Computed values

amorphous SiO2 with 4.1 OH/nm², reaction [C4H10O3P]* + Ru(dmbd)(CO)3 → [C4H10O3P]Ru(dmbd)(CO)2* + CO (Ru(dmbd)(CO)3 = tricarbonyl(2,3-dimethylbutadiene)ruthenium) at a full inhibitor layer of butylphosphonic acid (bound by BuPO3H2 + OH* → PC4H10O3* + H2O; 3.4 per nm²), 1.45 nm² cell, gas at 10 Pa by transition-state theory on r²SCAN+rVV10 (remark: not checked against measurements; one patch of a glass that a learned potential made; the slab has a lower form; with estimated vibrations) => E_a,des of the gaseous product at 250 °C (Arrhenius) 0.22 eV, log10 of the pre-exponential factor for product desorption in s⁻¹ at 250 °C 13.2, log10 k_des (k_des in s⁻¹) for the gaseous product at 250 °C 11.1